{"compound": "rhombohedral MgCrF6", "space_group": "R-3", "system": "300 K", "method": "r²SCAN+U", "50% quantile of the κ_L-weighted phonon frequency distribution for a 100 nm grain size [1/cm]": 89, "90% quantile of the κ_L-weighted phonon frequency distribution for a 100 nm grain size [1/cm]": 322}
{"compound": "monoclinic La4Te3S4", "space_group": "C2/m", "system": "valence-band holes", "method": "r²SCAN + SOC", "thermoelectric power (TEP) at 600 K with doping of 1e+18 per cubic centimetre [μV/K]": 712, "thermoelectric power (TEP) at 600 K with doping of 1e+19 per cubic centimetre [μV/K]": 514, "thermoelectric power (TEP) at 600 K with doping of 1e+20 per cubic centimetre [μV/K]": 315, "thermoelectric power (TEP) at 600 K with doping of 1e+21 per cubic centimetre [μV/K]": 115}
{"compound": "triclinic CaWON2", "space_group": "P1", "method": "HSE06 + SOC", "undoped Seebeck coefficient along the best-conducting direction at 900 K [μV/K]": -268, "900 K undoped thermopower along the axis of second-highest σ [μV/K]": -664, "intrinsic Seebeck coefficient along the least conductive principal axis at 900 K [μV/K]": 890}
{"compound": "cubic Cr4GeTe8", "space_group": "F-43m", "system": "300 K", "method": "r²SCAN+rVV10", "remark": "metallic, and in good metals electrons carry most of the heat; the lattice part leaves out scattering by electrons, so may be too high", "lattice heat conductivity [W m⁻¹ K⁻¹]": 4.6, "isotopically pure κ_ph [W m⁻¹ K⁻¹]": 4.7, "lattice thermal conductivity at a grain size of 100 nm [W m⁻¹ K⁻¹]": 2.5, "lattice heat diffusivity [mm²/s]": 3.2, "C_V per unit volume [MJ/(m³ K)]": 1.43, "heat-capacity-weighted anharmonic linewidth-to-frequency ratio in percent": 0.86}